Calculated properties

With DFT (PBE), we obtain for Al2NP in R3m a shear modulus (Hill average) of 57.23 GPa, a Young's modulus (Hill average) of 146.3 GPa, an elastic constant C11 of 184.3 GPa, an elastic constant C12 of 63.48 GPa, an elastic constant C13 of 59.91 GPa and an elastic constant C33 of 263.0 GPa.